Cs$_{2}$SrSnGeTe$_{4}$ [Cm]
functional: evGW0@r²SCAN
calculated smallest valence-to-conduction band gap at the same k-point: 1.734 eV

InGaNSb [P3m1], at 12 GPa
functional: r²SCAN
lattice parameter a: 3.207 Å
lattice constant c: 15.92 Å
density ρ: 7.503 g/cm3
mean NN distance: 2.264 Å
d$_{min}$(Ga–first shell): 1.874 Å
maximum first-shell bond length around gallium: 1.959 Å

AgCuAu$_{3}$Sn$_{3}$ [P3m1], -1.5% biaxial strain in the (10-10) plane
functional: GGA-PBEsol
D(E) averaged from about 0.2 eV below to about 0.2 eV above E$_{F}$: 0.393 states/eV per atom
average in-plane normal stress (+ tensile, − compressive): -1.144 GPa

Mg$_{4}$IrNiIn$_{2}$ [P$\bar{6}$m2], on the lattice of Mg4IrPtIn2
functional: r²SCAN
D(E) averaged from about 0.2 eV below to about 0.2 eV above E$_{F}$: 0.543 states/eV per atom
G$_{VRH}$: 27.96 GPa
Young's modulus (Voigt–Reuss–Hill average): 74.31 GPa
elastic constant C$_{11}$: 129.9 GPa
elastic constant C$_{12}$: 79.64 GPa
elastic constant C$_{13}$: 32.39 GPa